First-principles data

formula & symmetry & system & expt. & theory & remark & result \\
\hline
La2SiO5 & P21/c & substitutional Nb on the Si site, 1 in 4 & - & HSE06 hybrid DFT & - & cell length a 9.386 Å; b lattice parameter 7.721 Å; cell length c 6.982 Å; mean distance between the dopant and its 4 nearest neighbours 1.891 Å; volumetric strain based on volume per atom 2.571 % \\
Na2Li2SrP2 & R-3m & neutral Na on the Li site, 49-atom cell, from the pure elements & - & MACE-MPA-0+D3(BJ) (machine-learned potential) & - & ΔEf 0.78 eV \\
(100)-oriented NiSi surface & Pmmn & 5.9 Å film & NiSi (Pnma): work function 4.84 eV (approximate value) & DFT (PBEsol) & - & workfunction 4.99 eV \\
Ti2S3 & R-3 & - & - & GFN1-xTB (tight binding) & - & N(E) within ~0.4 eV of EF 2.591 states/eV per atom \\
(010)-oriented Pd3Au4Cu surface & C2/m & 6.0 Å film & - & r²SCAN+SOC & doubtful & N(E) within ~0.2 eV of EF 0.691 states/eV per atom \\
W2SnTe3SSe2 & - & 2D sheet & - & DFT (PBEsol) & doubtful & N(E) within ~0.4 eV of EF 0.346 states/eV per atom; alloy formation energy referenced to the corresponding W2SnS4Se2 and W2SnTe4Se2 sheets 27.35 meV atom⁻¹ \\
ordered Sr1.5Ca7.5BiTe8 & C2/m & middle pair & - & DFT (PBEsol) & - & theoretical largest energy gap near the Fermi level 0.882 eV; theoretical gap between the highest occupied and lowest unoccupied levels 0.000 eV \\
stishovite (SiO2) & - & substitutional As on the Si site, 1 in 8 & - & r2SCAN meta-GGA & - & theoretical gap between the highest occupied and lowest unoccupied levels 0.000 eV \\
Cu9SbAs2S12 & I-42m & substitutional Ge on the As site, 1 in 4 & - & HSE06 hybrid DFT & - & substitutional energy -0.64 eV \\
β′-TiCu4 & - & - & - & r2SCAN meta-GGA & - & N(E) within ~0.4 eV of EF 0.517 states/eV per atom \\
MoRh2Cu & I4/mmm & neutral Cu on the Rh site, 32-atom cell, from the pure elements & - & r2SCAN meta-GGA & - & ΔEf 0.78 eV \\
(100)-oriented ordered Mg0.2Zn0.8Se surface & I-4 & 9.0 Å film & - & r2SCAN meta-GGA & - & EA 4.19 eV \\